Compound	Symmetry	Theory	Shortest C–H bond length [angstrom]	Shortest N–N distance [angstrom]	Shortest C–N bond length [angstrom]	Shortest C–C distance [angstrom]	Shortest Zn–N bond length [angstrom]	Shortest Zn–Cl bond length [angstrom]
C7H6ClN5Zn	Cc	r2SCAN+rVV10	1.08	1.29	1.33	1.38	1.99	2.20